First-principles data

amorphous SiO2 with 4.1 OH per nm², band of the Si-O stretch of OH bonded to Hf and Si (one mode per cell) at the reacting site before the step O-H* + O-Hf(OMe)3* → (O)2Hf(OMe)2* + MeOH (earlier: Hf(OMe)4 monomer binds at O-H and loses OMe as MeOH), 1.5 nm² cell / r2SCAN+rVV10 (remark: not checked against measurements; one small patch, and a learned potential made the glass) / infrared band strength per cell for out-of-plane polarisation: 52 km/mol
β-Si3N4(0001) with 6.0 NH2 and 6.0 NH per nm², band of the antisymmetric N-H stretch of weakly hydrogen-bonded NH2 bonded to Si (one mode per cell) at the reacting site after the step N-H* + N-HfCl3* → (N)2HfCl2* + HCl (earlier: HfCl4 binds at N-H and loses Cl as HCl), 1.5 nm² cell / rev-vdW-DF2 (remark: not checked against measurements; the product may have lower forms) / infrared band strength per cell for out-of-plane polarisation: 5.0 km/mol
Si(100)-(2×1), with one OH and one H on each dimer, and every OH on the same side of the row, band of the Si-O stretch of OH bonded to Si (2 modes per cell) at the reacting site before the step O-H* + O-MoO2Cl* → (O)2MoO2* + HCl (earlier: MoO2Cl2 binds at O-H and loses Cl as HCl), 1.2 nm² cell / DFT-PBEsol (remark: not checked against measurements; another conformer than in r2SCAN+rVV10) / infrared band strength per cell for out-of-plane polarisation: 40 km/mol